Computed values

At the r²SCAN+rVV10 on rev-vdW-DF2 geometries level, an ordered monolayer of the alcohol C4H10O (R-OH → RO* + ½ H2, R = butyl) on clean TiN(100) surface (remark: this kind of calculation missed its lab check) shows a surface density that minimises the energy per adsorbed molecule (3.2, 3.74 and 4.48 compared) of 3.20 molecules/nm².
According to r²SCAN+rVV10, the etch step *ZrCl3 + *O + HCl(g) → *ZrCl3-Cl + *O-H (HCl splitting its H-Cl bond; once the site has reacted with 3 HCl) on bare m-ZrO<sub>2</sub>(001) (1.07 nm² surface cell) (remark: the surface is metastable, as it has a lower form) has an E<sub>HOMO</sub> − E<sub>vac</sub> of the slab before reaction of -7.73 eV and a position of the slab's lowest empty level prior to reaction, with the vacuum level set to zero of -3.78 eV.